Simulation summary

Q: What does PBEsol give for CTaTi2 in Cmmm, orthorhombic?
A: The E_form is -0.44 eV atom⁻¹.

Q: What does TM give for O2Si in C2/m, monoclinic (remark: doubtful: it includes the strain energy of another functional's geometry)?
A: The E_form is -2.78 eV atom⁻¹.
Experiment gives O2Si (phase not stated) a formation enthalpy of -910.7 kJ/mol (298 K).